Calculated properties

C9Pr2Si2 (P6/mmm, #191) was studied in r²SCAN+rVV10 (remark: 4f levels left out), where its calculated band gap equals 0.0 eV.
Within r²SCAN+rVV10, the (331) surface of Cs2SnI6 (Fm-3m) is found to have a surface energy of 0.2 J/m^2.
Within r²SCAN+U, BiFeO4 (Pmc21, #26) is found to have an E_form of -1.2 eV atom⁻¹.
ordered In0.5Ga0.5S (Pmn21, #31) was studied in r2SCAN meta-GGA, where its ion-clamped dielectric constant (r²SCAN) equals 8.07.
ordered Mg3As0.5P1.5 (Ia-3, #206) was studied in r²SCAN+rVV10, where its ρ_calc equals 2.37 g/cm³, its formation energy with respect to competing phases equals 2 meV per atom and its crystal binding energy relative to isolated atoms equals 3.26 eV atom⁻¹.
Hf2KN5Ti2 (C2/m, #12) was studied in DFT (PBEsol), where its magnetization M equals 0.0 Bohr magnetons per atom.
Within r2SCAN meta-GGA, MgCrO4 (P63mc) is found to have a shear modulus G of 52 GPa and a Young's modulus (Y) of 130 GPa.
Within r2SCAN meta-GGA, NiScSi (Pnma, #62) is found to have a magnetization M of 0.0 Bohr magnetons per atom.
Ag2BeSnSe4 (I-4) was studied in r²SCAN+rVV10, where its bulk modulus B equals 59 GPa.
B4O12Si3 (I-43d, #220) was studied in r2SCAN meta-GGA, where its atomic volume equals 14 Å^3/atom.
Al7Ru9 (Pm-3m, #221) was studied in r2SCAN meta-GGA, where its E_form equals -0.6 eV atom⁻¹.
a (10-11)-oriented C2Hf3Si surface (P63/mmc, #194) was studied in r2SCAN meta-GGA, where its surface energy equals 2.3 J/m^2.
GaW3 (Pmna, #53) was studied in r2SCAN meta-GGA, where its ρ_calc equals 16.52 g/cm³, its formation energy with respect to competing phases equals 192 meV per atom, its crystal binding energy relative to isolated atoms equals 6.52 eV atom⁻¹ and its electronic DOS g(EF) equals 0.39 per eV per atom.
Within r²SCAN+U, CaGeMnO4 (P21/c, #14) is found to have an atomic volume of 13 Å^3/atom.
Within r2SCAN meta-GGA, N12Ni11PbZr36 (Pmm2, #25) is found to have a bulk modulus B of 162 GPa.
Within r2SCAN meta-GGA, a neutral missing platinum atom in Al4Ir4NbPt2Sb2Ta5 (C2, #5) (Pt-rich limit) is found to have an energy of formation of 4.3 eV.